## α-cristobalite SiO$_{2}$(101) surface with 4.9 single silanol groups/nm², reaction Ga-O-H* + GaMe3 → Ga-O-GaMe2* + CH4 (next cycle's ligand exchange; following O-H* + GaMe3 → O-GaMe2* + CH4 and then O-GaMe2* + H2O → O-GaMe(OH)* + CH4 and then O-GaMe(OH)* + H2O → O-Ga(OH)2* + CH4; the grafted Ga is bonded to one O and one OH of the surface), calculated in a cell of 1.63 square nanometers
r2SCAN+rVV10 results
remark: the starting surface has a lower form
TS bond length of the new H-C bond: 1.45 Å
TS bond length of the new Ga-O bond: 2.06 Å
saddle-point distance R(O···H) of the bond broken in the reaction: 1.21 Å
saddle-point distance R(Ga···C) of the bond broken in the reaction: 2.19 Å
lower bound on the imaginary barrier frequency ω‡: 1185 cm-1

## N_O near the a-Al$_{2}$O$_{3}$/a-InGaZnO$_{4}$ interface, within a-Al$_{2}$O$_{3}$, 1.4 Å beyond interface 2, first shell of 3 Al
TASK results
remark: one site in one model; one charge is only metastable; the glass itself may hold the carrier; the same calculation in HSE06 missed its lab check
(+1/0) charge transition level above the VBM of amorphous InGaZnO$_{4}$: -0.45 eV

## elemental tantalum (Im$\bar{3}$m), copper atoms randomly occupying tantalum lattice sites, N$_{defects}$/N$_{sites}$ = 6.0/100
GGA-PBEsol results
crystal density: 16.8 g/cm3
volumetric strain with respect to the ideal crystal with an equal number of sites (error bar of at least 0.5 percentage points): -1.8 %

## reaction N2H4* → 2 NH2* on Ru(0001) precovered with 1.3 hfac per nm², 1.59 nm² cell, hfac: hexafluoroacetylacetonate
r2SCAN+rVV10//rev-vdW-DF2 results
remark: the same calculation in rev-vdW-DF2 missed its lab check on clean surfaces' barriers
activation energy from the adsorbed reactant: 0.72 eV
activation energy of the reverse reaction from the separately adsorbed products: 1.82 eV